{"compound": "aqueous reaction HfF3-OSi(OH)3 + HF (Hf–O cleavage, Hf silicate cluster model)", "system": "3 extra explicit H2O, [etchant] = 1 M, incoming ligand coordinates to the metal first", "method": "ωB97M-V/SMD//B3LYP-D4", "remark": "this method missed its lab check; includes the metal's uptake of water; the metal may hold too few waters; forms with a further bridge, which can be much lower, were left out", "ΔE_elec of TS1 (Hf–F formation, H transfer) vs. separated reactants [kJ mol⁻¹]": -111.4, "electronic energy change from the separated reactants to the first intermediate (metal bearing a new group other than water, bond still intact) [kJ mol⁻¹]": -156.1, "ΔE_elec of the H-transfer transition state TS2 vs. separated reactants [kJ mol⁻¹]": -146.5, "IM2 electronic energy vs. isolated reactants (non-water ligand added to metal, target bond unbroken) [kJ mol⁻¹]": -157.5, "third-step (Hf–O bond scission) transition-state electronic energy relative to the reactants at infinite separation [kJ mol⁻¹]": -144.0}
{"compound": "the aqueous cleavage of the Ge-O bond of GeF3-OSi(OH)3 (a cluster model of a silicate of Ge) by H3PO4", "system": "3 further explicit waters, etchant at 1 mol/L, associative path", "method": "ωB97M-V/SMD//B3LYP-D4", "remark": "this method missed its lab check; no saddle was found, so a constrained structure stands in for it", "electronic energy of the first transition state (Ge-O bond formation) relative to the separated reactants [kJ mol⁻¹]": -51.3}